compound; symmetry; system; theory; remark; result
the gas-phase oxidative addition MoHCp(CO)2 + CH3OH → MoH2(CH3O)Cp(CO)2; -; -; ωB97X-D3(BJ); -; "Mo Hirshfeld charge (first reactant) 0.36 e; second reactant's reacting O–H bond length 0.96 Å; Mayer bond order of the reacting O-H bond in the second reactant 0.98; charge on the oxygen centre in the second reactant by Hirshfeld partitioning -0.26 e"
the product complex of the gas-phase ligand exchange MoO2(acac)2 + Al(CH3)3 → MoO2(acac)(CH3) + Al(acac)(CH3)2; -; "singlet; acac: acetylacetonate"; ωB97M-V//ωB97X-D3(BJ); not checked against measurements; enthalpy minus the summed enthalpies of the isolated reactants, all at 298 K -170.6 kJ/mol
gaseous AsI3; -; name: arsenic triiodide; binary-encounter-Bethe (BEB) theory on G0W0 levels//ωB97X-D3(BJ); not checked against measurements; peak position of the electron-impact ionization cross section 52 eV
Cl_i defect in amorphous In-Ga-Zn oxide, cation ratio In:Ga:Zn = 1:4:1; -; site mean; DD-PBE0; "a learned potential made the glass; not checked against measurements; a lower hop is often missed; one hop doesn't show how mobile it is"; minimum Cl jump barrier, charge state -1 1.51 eV
Cu; Fm-3m, No. 225; Zn solute atom at the (111) surface, close-packed, square-faceted A steps separated by 12.4 Å terraces on unreconstructed vicinal (557), one Zn for every 7.6 Å of step; RPBE on rescaled PBEsol geometries; "the same calculation in r2SCAN+rVV10 missed its lab check; the binding is too near zero to tell its sign"; "step-edge binding energy Eb (most favourable terrace site to most favourable step site, positive for attraction to the step) 0.04 eV; change in step formation energy per unit length when Zn moves from a terrace site to a step site -5 meV/Å; log10 enrichment factor of the preferred step site over the preferred terrace site from dilute-limit Boltzmann statistics at 25 °C 0.7; log10 enrichment factor of the preferred step site over the preferred terrace site from dilute-limit Boltzmann statistics at 200 °C 0.5; log10 enrichment factor of the preferred step site over the preferred terrace site from dilute-limit Boltzmann statistics at 400 °C 0.3"
amorphous ternary oxide containing indium and gallium in a mole ratio of 1 to 1; -; O atom (neighbours In at 2.03 Å (which has 5 O), In at 2.09 Å (6 O), In at 2.12 Å (5 O)), defect-free, melt-quenched sample 5, broadened by 1 eV, energy scale aligned to the experimental peak of ZnO; LAK with a full core hole on r²SCAN geometries; "such values missed their lab check; a learned potential made the glass"; 5th peak energy in O K-XANES (of 5 peaks) 546.5 eV
RhAl; Pm-3m, No. 221; W diffusing by the vacancy mechanism, on the Rh sublattice, in a pair with one Rh vacancy; DFT (r2SCAN); -; "Bader charge on W at the saddle point -1.38 e; m_W at the TS 0 μ_B; defect relaxation volume in the saddle-point configuration 3.7 Å^3; shortest W–Al separation in the transition-state geometry 2.43 Å"
amorphous ternary oxide containing gallium and zinc in a mole ratio of 2 to 1; -; O atom (bonded to 3 Ga at 1.89 to 1.91 Å), sample 4, generated by quenching, no defect introduced; DFT (r2SCAN); "such values missed their lab check; a learned potential made the glass"; "C_Q (e²qQ/h) of ¹⁷O 4.88 MHz; quadrupole asymmetry parameter η 0.80"
clean GaAs(110) surface; -; C atom (bonded to 3 C) of intact adsorbed Pt(MeCp)Me3, surface concentration Γ = 0.74 nm⁻²; HSE06 ΔSCF on r²SCAN+rVV10 geometries; "its lab check passed, but had no case like this; partly dissociated, with a bond stretched by over 18%"; C 1s core ionization energy (relative to the vacuum level of the surface with no adsorbate, calibrated using one experimental peak) 289.34 eV
surface step H2O* + Cl* → HCl* + OH* on an Mo(110) slab carrying 5.3 preadsorbed Cl atoms per nm²; -; cell cross-section 1.12 nm^2; harmonic transition-state theory on optB88-vdW//rev-vdW-DF2; "the same calculation in rev-vdW-DF2 missed its lab check on clean surfaces' barriers; an adsorbed state may be short-lived; the saddle has no imaginary mode on a rigid slab; the layer rearranges into a higher form than its reference, and a lower one may exist"; lg(k_rev/s⁻¹) at 300 °C, site-normalised, unit coverages 11.0
ZrSi2; Cmcm, No. 63; Nb_i; DFT (r2SCAN); not checked against measurements; solution energy of Nb relative to bulk Nb 2.44 eV
amorphous ternary oxide containing indium and gallium in a mole ratio of 3 to 1; -; "O atom (neighbours In at 2.03 Å (which has 4 O), In at 2.11 Å (5 O), In at 2.13 Å (6 O); 3.08 Å from the defect) at an O vacancy (charge +2; the missing O was bonded to 2 In and 1 Ga; nearest metals Ga at 2.0 Å, In at 2.5 Å, In at 3.0 Å, In at 3.2 Å and Ga at 3.4 Å), spectral broadening 1 eV, measured ZnO peak used as the energy calibration standard"; r²SCAN with a full core hole; "such values missed their lab check; a learned potential made the glass; includes a lasting rearrangement of the glass"; "O K-edge onset energy (σ = 0.25 Mb) 531.04 eV; intensity-weighted mean energy of the O K-edge absorption (528–548 eV) 538.39 eV; O K-edge XAS peak position (1st of 4 peaks) 533.2 eV; absorption peak position E_peak at the O K edge (peak 2 of 4) 536.3 eV; energy position of peak 3 of 4 in the O K-edge absorption spectrum 538.4 eV; 4th peak energy in O K-XANES (of 4 peaks) 544.6 eV"
sapphire (Al2O3); -; (H_i + Ga_Al) complex, charge 0, spin 1/2, about C3 symmetry, nucleus: Al with 6 O at 1.85 to 1.99 Å, 2.79 Å from the atom with the most spin, mean of 6 alike; DD-PBE0 on HSE06 geometries; "this charge is never the stable one; the isotropic part lacks core polarization"; "isotropic component of the aluminum-27 hyperfine interaction -2.94 MHz; axial part b of the aluminum-27 hyperfine interaction (A∥ = A_iso + 2b) 0.66 MHz"
GaN; -; (Ge_Ga + Cd_Ga) complex, charge +1, spin 1/2, about C1 symmetry, nucleus: Cd with 4 N at 2.13 to 2.27 Å, part of the defect, 2.27 Å from the atom with the most spin; hybrid DFT (HSE06); the isotropic part lacks core polarization; "isotropic hyperfine parameter a(¹¹¹Cd) 449 MHz; anisotropic ¹¹¹Cd hyperfine coupling constant b (A∥ = a + 2b) -48.3 MHz"
Q³ α-cristobalite SiO2(101) surface (4.9 SiOH nm⁻²); -; "band of the O-H stretch of weakly hydrogen-bonded OH bonded to Si (the lower in wavenumber of 2 such; 2 modes per cell) at the reacting site before the step O-H* + SiMe3(NMe2) → O-SiMe3* + HNMe2, supercell cross-section 1.6 nm²"; HSE06-D3(BJ); such values missed their lab check in r2SCAN+rVV10; intensity-weighted mean harmonic frequency 3777 cm-1
Si; -; (Bi_Si + Bi_Si) complex, total magnetic moment 1 μB for q = +1 and 0 μB for q = 0; hybrid DFT (HSE06); "one charge is never the lowest (negative U); it has rearranged away from the named sites; the pair isn't bound at some charges; such values missed their lab check"; ΔE_rel at q = +1, initial geometry q = 0 0.36 eV